First-principles data

Compound; Case; Method; Remark; d_TS(S–C) of the bond cleaved in the reaction [angstrom]; Lower bound on the magnitude of the imaginary vibrational frequency at the transition state [cm-1]; Zero-point vibrational energy correction to the reaction barrier [eV]
Mo(110) (clean surface); "reaction C4H9S* → C4H9* + S* at a full inhibitor layer of butanethiol (bound by BuSH → C4H9S* + ½ H2; 5.9 per nm²), 1.54 nm² cell"; r²SCAN+rVV10; a structure isn't fully relaxed; 2.45; 277; -0.07